Calculated properties

Compound; System; Functional; Remark; Lower limit of log_10[R_uptake(Cu(111))/R_uptake(SiOCH)] at 150 °C; Lower limit of log_10[R_uptake(Cu(111))/R_uptake(SiOCH)] at 250 °C; Lower limit of log_10[R_uptake(Cu(111))/R_uptake(SiOCH)] at 350 °C; Upper bound on log10 of the uptake-rate ratio, Cu(111) to SiOCH, at 150 °C; Upper bound on log10 of the uptake-rate ratio, Cu(111) to SiOCH, at 250 °C; Upper bound on log10 of the uptake-rate ratio, Cu(111) to SiOCH, at 350 °C
bare Cu(111) versus methylated amorphous SiO2 (a model of SiOCH), with 2.8 Si-CH3 and 1.4 OH per nm²; "initial uptake of bis(ethylcyclopentadienyl)ruthenium after the inhibitor aniline (100 Pa; a full layer wherever it stays), partial pressure of the precursor: 10 Pa"; transition-state theory on optB88-vdW//r²SCAN+rVV10 (no better than guessing on published processes); "r2SCAN+rVV10 missed its lab check on sticking probabilities; first steps on ideal surfaces, not a film's selectivity; one patch of a glass that a learned potential made; the limits are for a further step that takes 1 s or no time; the slab may have a lower form; this approach missed its lab check on selectivity; uptake on Cu(111) is rough; uptake on SiOCH is rough"; 9.4; 9.8; 7.6; 18.1; 13.2; 10.4